Computed values

HSE06 predicts that the Ba_Ge defect in ordered GeSe0.25S0.75 (P-1) (chemically ordered alloy, 2i site, 3 S neighbors, mean bond length 2.44 Å) has a distance from the Ba atom to its nearest neighbour, S (charge 0) of 3.00 Å and a displacement of the Ba atom from the lattice site (charge 0) of 0.50 Å.